Within r2SCAN+D3(BJ)-ATM, the Mg4Pt2Ga3 (110) surface (C2/m) (8.1 Å thick layer) is found to have a specific surface energy of 1.42 J/m^2.

A neutral B interstitial in Bi4Se2S (R-3m) (28-atom cell, from the pure elements) was studied in r2SCAN+D3(BJ), where its E_form equals 2.68 eV.

A freestanding sheet of In2SiS3 (P-1) (2-layer) was studied in LDA, where its electron band mass equals 0.85 m_0.

Within HSE06, neutral cobalt on the ruthenium site (site 2 of 2) in Ru3Rh2CoAl6 (Immm) (24-atom cell, μ_i = μ_i(pure element)) (remark: doubtful: it includes the strain energy of another functional's geometry) is found to have an E_form of 0.93 eV.

Within PBEsol, neutral tungsten on the silicon site (next to 1 Nb, 5 Si, 3 Ta and 1 W) in TaNbWSi6 (Fmm2) (simulation box of 27 atoms) is found to have an electronic DOS in a window of about ±0.4 eV centered on the Fermi energy of 0.317 states/eV per atom.

Within PBEsol, a (010) slab of Ag5Sn (film thickness ~9 Å, {110}-oriented with respect to the parent cubic axes, Au in place of the outermost Ag) is found to have an average nearest-neighbor distance of 2.768 angstrom, a vertical height h between the lowest and highest atoms of 6.994 angstrom and a nearest-neighbour distance from a substitution site to the rest of the slab of 2.732 angstrom.

Within r²SCAN, ordered SnSe0.5Te0.5 (Pmc2_1) is found to have a ρ_calc of 5.890 g/cm^3, an average nearest-neighbor distance of 2.804 angstrom, an a-axis lattice constant of 4.270 angstrom, a lattice constant b of 4.858 angstrom, a cell length c of 12.07 angstrom and an average distance from Se to its 3 nearest neighbors of 2.774 angstrom.

Within r2SCAN+D3(BJ), a sheet of NiSe2 (P-3m1) (2 layers) is found to have an electronic DOS in a window of about ±0.2 eV centered on the Fermi energy of 0.429 states/eV per atom.